Within DFT-r2SCAN, YCo3O6 (C2/m) is found to have a density of 5.60 g/cc, an energy relative to competing phases of 5 meV atom⁻¹ and an E_coh per atom of 5.50 eV/atom.
CaMg2Zr3N6 (Fddd) was studied in DFT-r2SCAN, where its density equals 5.14 g/cc, its energy relative to competing phases equals 44 meV atom⁻¹ and its E_coh per atom equals 5.89 eV/atom.
YRh2In (Fm-3m) was studied in DFT-r2SCAN, where its density equals 9.47 g/cc, its energy relative to competing phases equals -44 meV atom⁻¹, its E_coh per atom equals 5.16 eV/atom and its DOS at the Fermi level equals 0.25 per eV per atom.
Within HSEsol, CuPSe (Pnma) is found to have a density of 5.08 g/cc and an energy relative to competing phases of 25 meV atom⁻¹.
Sr10Ca2Al14O32Te (I-4) was studied in DFT-r2SCAN, where its density equals 3.52 g/cc, its energy relative to competing phases equals 18 meV atom⁻¹ and its E_coh per atom equals 6.05 eV/atom.
ordered LiMg0.3Zn0.7N (P-4m2) was studied in DFT-r2SCAN, where its density equals 4.20 g/cc, its energy relative to competing phases equals 1 meV atom⁻¹ and its E_coh per atom equals 3.14 eV/atom.
Sc6Al2N (Fm-3m) was studied in DFT-r2SCAN, where its density equals 3.22 g/cc, its energy relative to competing phases equals 50 meV atom⁻¹, its E_coh per atom equals 4.76 eV/atom and its DOS at the Fermi level equals 0.90 per eV per atom.
Within DFT-r2SCAN, Mn2SnN3 (Cmc21) is found to have a density of 5.74 g/cc, an energy relative to competing phases of 189 meV atom⁻¹ and an E_coh per atom of 4.22 eV/atom.